Simulation summary

calcite-type strontium carbonate, uniaxial [1-100] strain of +3%, laterally clamped
functional: DFT-r2SCAN
remark: doubtful
hole effective mass m<sub>h</sub>* harmonically averaged over directions: 2.733 m₀

InAu<sub>7</sub>O<sub>4</sub> (C2/m, no. 12)
functional: DFT-PBE
remark: doubtful
hole effective mass m<sub>h</sub>* harmonically averaged over directions: 1.015 m₀

ordered ZnS<sub>0.5</sub>Se<sub>0.5</sub> (Cm, no. 8)
functional: DFT-r2SCAN
hole effective mass m<sub>h</sub>* harmonically averaged over directions: 0.406 m₀

TiNiSi (F-43m)
functional: TASK
hole effective mass m<sub>h</sub>* harmonically averaged over directions: 0.921 m₀

m-hafnium(IV) oxide, (010)-plane biaxial strain: -4.5%
functional: GLLB-SC
hole effective mass m<sub>h</sub>* harmonically averaged over directions: 1.249 m₀

HfSn<sub>2</sub>GeO<sub>8</sub> (Cmm2, no. 35), +1.5% [100] uniaxial strain
functional: DFT-r2SCAN
hole effective mass m<sub>h</sub>* harmonically averaged over directions: 1.589 m₀

wurtzite aluminum monophosphide (P6<sub>3</sub>mc, no. 186), constrained to the GaP lattice
functional: GLLB-SC
hole effective mass m<sub>h</sub>* harmonically averaged over directions: 0.502 m₀

Mg<sub>2</sub>PbSe<sub>2</sub>S (Cmc2<sub>1</sub>, no. 36)
functional: DFT-r2SCAN
hole effective mass m<sub>h</sub>* harmonically averaged over directions: 1.165 m₀

CdZn5S6 (R3m), +1% uniaxial strain along [0001]
functional: DFT-PBEsol
hole effective mass m<sub>h</sub>* harmonically averaged over directions: 0.544 m₀
E(ε) − E(0): 0.636 meV/atom
applied uniaxial stress (σ > 0 for tension): 1.144 GPa

ordered InSe<sub>0.25</sub>S<sub>0.75</sub> (P1, no. 1), (001)-plane biaxial strain: +1.5%
functional: r²SCAN+D4
hole effective mass m<sub>h</sub>* harmonically averaged over directions: 0.409 m₀

MgSnSi<sub>2</sub>O<sub>7</sub> (C2, no. 5)
functional: DFT-r2SCAN
remark: doubtful
hole effective mass m<sub>h</sub>* harmonically averaged over directions: 2.540 m₀

CsCdF2I (Pmmm), -1% biaxial strain in the (001) plane
functional: PBE+D3(BJ)
hole effective mass m<sub>h</sub>* harmonically averaged over directions: 0.664 m₀
E(ε) − E(0): 0.891 meV/atom
mean in-plane stress σ<sub>∥</sub> (positive = tensile): -0.644 GPa

perovskite lanthanum lutetium oxide
functional: DFT-PBEsol
hole effective mass m<sub>h</sub>* harmonically averaged over directions: 1.099 m₀

AgGaSeTe (Cc, no. 9)
functional: DFT-PBE
hole effective mass m<sub>h</sub>* harmonically averaged over directions: 0.097 m₀

Cu<sub>2</sub>InGaO<sub>4</sub> (Pnnm, no. 58), (100)-plane biaxial strain: +2%
functional: GLLB-SC
remark: doubtful
hole effective mass m<sub>h</sub>* harmonically averaged over directions: 2.912 m₀

SnPbGeSi3N8 (Pm), +1% biaxial strain in the (001) plane
functional: DFT-PBE
remark: doubtful
hole effective mass m<sub>h</sub>* harmonically averaged over directions: 1.863 m₀